Computed values

Calculations on Si (Fd-3m) (tensile loading in the [221] direction, uniaxial stress state) with DFT (r2SCAN) yield a volumetric strain at a tensile strain of 1% of 0.6 %, a volumetric strain at a tensile strain of 2.5% of 1.6 %, a volumetric strain at a tensile strain of 5% of 3.2 %, a volumetric strain at a tensile strain of 7.5% of 4.8 %, a volumetric strain at a tensile strain of 10% of 6.4 % and a volumetric strain at a tensile strain of 12.5% of 7.9 %.
Calculations on an ordered alloy with B on 1 of 4 Al sites in AlN (P63mc) (wurtzite structure, neutral Al3BN4 cell of symmetry P3m1, B fills whole (0001) planes, in tension along [0001], other stresses relaxed) with DFT (r2SCAN) yield a volumetric strain at a tensile strain of 15% of 11.9 %, a volumetric strain at a tensile strain of 17.5% of 14.4 % and a volumetric strain at a tensile strain of 20% of 17.1 %.